Calculated properties

Tl2WCl6 (Fm-3m, no. 225) by DFT-PBE → volume 28.4 Å³/atom